DFT results

| compound | symmetry | method | result |
|---|---|---|---|
| trigonal ScAlN₂ | P3m1 | RPBE | theoretical min. direct gap 3.239 eV |
| tetragonal PbOS | P4/nmm | LDA (VWN) | theoretical band-gap energy 0.00 eV |